Calculated properties

With r2SCAN meta-GGA, we obtain for the 15 O atoms (those within 4 Å of the defect) at an O vacancy holding one H (charge -1; as H on metal; the missing O was bonded to 3 In; nearest metals In at 2.1 Å, In at 2.4 Å, In at 2.5 Å, In at 3.2 Å and In at 3.6 Å) in In2O3 with an amorphous structure (remark: not checked against measurements; a learned potential made the glass; it may ionize in a larger cell; metals trap two of the electrons, and in HSE06 such forms are almost never as stable as charge +1; includes a lasting rearrangement of the glass; without the cell's charged background, about 0.2 eV higher per unit of positive charge) a site-averaged initial-state O 1s CLBE shift relative to the same sites without the defect of -0.10 eV.

With PBEsol on HSE06 geometries, we obtain for the model's 6 O atoms bonded to two Hf and one Si in the amorphous HfO2 in a stack of La-doped HfO2/SiO2/Si(001) (remark: atoms' shifts narrowly missed their lab check; one small model of the interface; includes this model's interface dipole) an average initial-state O 1s BE shift vs. the mean BE inside a-SiO2 on the channel's top face of -0.38 eV, a minimum initial-state O 1s BE shift vs. the mean BE inside a-SiO2 on the channel's top face of -0.56 eV and an O 1s initial-state CLS, maximum (ref. mean line inside a-SiO2 on top channel face) of -0.05 eV.

Calculations on the 13 O atoms (those within 4 Å of the defect) at an O vacancy (charge +2; the missing O was bonded to 3 In and 1 Zn; nearest metals In at 2.3 Å, In at 2.4 Å, In at 2.4 Å, Zn at 2.7 Å and Ga at 3.6 Å) in In-Ga-Zn oxide (amorphous, 4:1:1 metal atomic ratio) with r2SCAN meta-GGA (remark: not checked against measurements; a learned potential made the glass; includes a lasting rearrangement of the glass; without the cell's charged background, about 0.2 eV higher per unit of positive charge) yield a site-averaged initial-state O 1s CLBE shift relative to the same sites without the defect of 0.14 eV.

Calculations on the 10 O atoms (those within 4 Å of the defect) at an O vacancy (charge +2; the missing O was bonded to 4 Zn; nearest metals Zn at 2.4 Å, Zn at 2.5 Å, Zn at 2.5 Å, Zn at 2.6 Å and Zn at 2.8 Å) in amorphous indium-zinc oxide (1:3 In:Zn) with r2SCAN meta-GGA (remark: not checked against measurements; a learned potential made the glass; without the cell's charged background, about 0.2 eV higher per unit of positive charge) yield a site-averaged initial-state O 1s CLBE shift relative to the same sites without the defect of 0.32 eV.

Calculations on the 11 O atoms (those within 4 Å of the defect) at an O vacancy (charge 0; the missing O was bonded to 1 In, 1 Ga and 1 Zn; nearest metals Ga at 1.4 Å, In at 1.8 Å, Zn at 2.4 Å, Zn at 3.2 Å and Zn at 3.3 Å) in In-Ga-Zn oxide (amorphous, 1:1:2 metal atomic ratio) with r2SCAN meta-GGA (remark: not checked against measurements; a learned potential made the glass) yield a site-averaged initial-state O 1s CLBE shift relative to the same sites without the defect of 0.01 eV.

With r2SCAN meta-GGA, we obtain for the 13 non-hydroxyl O atoms (those within 4 Å of the defect) at interstitial H (charge +1; as a hydroxyl; nearest metals Zn at 2.2 Å, In at 2.6 Å, Ga at 2.7 Å, In at 2.8 Å and Ga at 2.9 Å) in InGaZnO4 with an amorphous structure (remark: not checked against measurements; a learned potential made the glass; without the cell's charged background, about 0.2 eV higher per unit of positive charge) a site-averaged initial-state O 1s CLBE shift relative to the same sites without the defect of -0.01 eV.

Calculations on the 13 O atoms (those within 4 Å of the defect) at an O vacancy holding one H (charge -1; as H on metal; the missing O was bonded to 1 In and 2 Zn; nearest metals Zn at 1.8 Å, Zn at 2.0 Å, In at 2.2 Å, In at 3.2 Å and Zn at 3.3 Å) in amorphous indium-zinc oxide (1:2 In:Zn) with r2SCAN meta-GGA (remark: not checked against measurements; a learned potential made the glass; it may ionize in a larger cell; metals trap two of the electrons, and in HSE06 such forms are almost never as stable as charge +1; without the cell's charged background, about 0.2 eV higher per unit of positive charge) yield a site-averaged initial-state O 1s CLBE shift relative to the same sites without the defect of 0.03 eV.

With PBEsol on HSE06 geometries, we obtain for the model's 8 O atoms bonded to four Al in the amorphous Al2O3 in a stack of Al2O3/GaN(0001) stack (remark: atoms' shifts narrowly missed their lab check; one small model of the interface; the glass has partly ordered) a mean initial-state O 1s BE shift vs. the mean line inside the a-Al2O3 of 0.32 eV, a minimum initial-state O 1s core-level shift relative to the mean line inside the amorphous Al2O3 of 0.03 eV and a max. initial-state O 1s BE shift (vs. mean BE inside the a-Al2O3) of 0.63 eV.

With r2SCAN meta-GGA, we obtain for the 12 O atoms (those within 4 Å of the defect) at an O vacancy (charge +2; the missing O was bonded to 1 Ga and 3 Zn; nearest metals Zn at 2.1 Å, Ga at 2.3 Å, Zn at 2.5 Å, Zn at 2.6 Å and Zn at 3.1 Å) in In-Ga-Zn oxide (amorphous, 1:3:6 metal atomic ratio) (remark: not checked against measurements; a learned potential made the glass; includes a lasting rearrangement of the glass; without the cell's charged background, about 0.2 eV higher per unit of positive charge) a site-averaged initial-state O 1s CLBE shift relative to the same sites without the defect of -0.02 eV.

With r2SCAN meta-GGA, we obtain for the 10 O atoms (those within 4 Å of the defect) at interstitial H (charge -1; as H on metal; nearest metals Zn at 1.6 Å, Zn at 2.0 Å, Ga at 2.5 Å, In at 3.2 Å and In at 3.2 Å) in In-Ga-Zn oxide (amorphous, 4:2:3 metal atomic ratio) (remark: not checked against measurements; a learned potential made the glass; usually not the lowest form at this charge; without the cell's charged background, about 0.2 eV higher per unit of positive charge) a site-averaged initial-state O 1s CLBE shift relative to the same sites without the defect of -0.20 eV.

With r2SCAN meta-GGA, we obtain for the 11 O atoms (those within 4 Å of the defect) at an O vacancy holding one H (charge +1; as H on metal; the missing O was bonded to 2 Ga and 2 Zn; nearest metals Zn at 1.6 Å, Zn at 1.9 Å, Ga at 3.1 Å, Zn at 3.1 Å and Ga at 3.2 Å) in amorphous gallium-zinc oxide (1:1 Ga:Zn) (remark: not checked against measurements; a learned potential made the glass; includes a lasting rearrangement of the glass; without the cell's charged background, about 0.2 eV higher per unit of positive charge) a site-averaged initial-state O 1s CLBE shift relative to the same sites without the defect of 0.04 eV.

With r2SCAN meta-GGA, we obtain for the 10 non-hydroxyl O atoms (those within 4 Å of the defect) at interstitial H (charge +1; as a hydroxyl; nearest metals Zn at 2.3 Å, Zn at 2.5 Å, In at 2.5 Å, In at 2.7 Å and In at 2.9 Å) in In-Ga-Zn oxide (amorphous, 5:1:6 metal atomic ratio) (remark: not checked against measurements; a learned potential made the glass; without the cell's charged background, about 0.2 eV higher per unit of positive charge) a site-averaged initial-state O 1s CLBE shift relative to the same sites without the defect of 0.13 eV.

Calculations on the model's 6 O atoms bonded to four Al in the amorphous Al2O3 in a stack of Al2O3 on cation-terminated In0.5Ga0.5As(001) with PBEsol on HSE06 geometries (remark: atoms' shifts narrowly missed their lab check; one small model of the interface; the alloy is an ordered stand-in) yield a mean initial-state O 1s BE shift vs. the mean line inside the a-Al2O3 of -0.01 eV, a minimum initial-state O 1s core-level shift relative to the mean line inside the amorphous Al2O3 of -0.28 eV and a max. initial-state O 1s BE shift (vs. mean BE inside the a-Al2O3) of 0.34 eV.

Calculations on the 11 O atoms (those within 4 Å of the defect) at an O vacancy (charge +2; the missing O was bonded to 1 In, 1 Ga and 1 Zn; nearest metals Ga at 2.1 Å, Zn at 2.1 Å, In at 2.3 Å, In at 3.7 Å and In at 3.8 Å) in In-Ga-Zn oxide (amorphous, 2:1:1 metal atomic ratio) with r2SCAN meta-GGA (remark: not checked against measurements; a learned potential made the glass; without the cell's charged background, about 0.2 eV higher per unit of positive charge) yield a site-averaged initial-state O 1s CLBE shift relative to the same sites without the defect of 0.47 eV.

With r2SCAN meta-GGA, we obtain for the 11 O atoms (those within 4 Å of the defect) at interstitial H (charge -1; as H on metal; nearest metals Zn at 1.7 Å, In at 2.0 Å, Zn at 3.0 Å, In at 3.0 Å and Zn at 3.5 Å) in In-Ga-Zn oxide (amorphous, 2:1:3 metal atomic ratio) (remark: not checked against measurements; a learned potential made the glass; usually not the lowest form at this charge; without the cell's charged background, about 0.2 eV higher per unit of positive charge) a site-averaged initial-state O 1s CLBE shift relative to the same sites without the defect of -0.13 eV.

Calculations on the 15 O atoms (those within 4 Å of the defect) at an O vacancy holding two H (charge 0; as two H on metals; the missing O was bonded to 3 In; nearest metals In at 2.0 Å, In at 2.2 Å, In at 2.5 Å, Zn at 2.6 Å and In at 3.6 Å) in In-Ga-Zn oxide (amorphous, 3:1:1 metal atomic ratio) with r2SCAN meta-GGA (remark: not checked against measurements; a learned potential made the glass) yield a site-averaged initial-state O 1s CLBE shift relative to the same sites without the defect of 0.01 eV.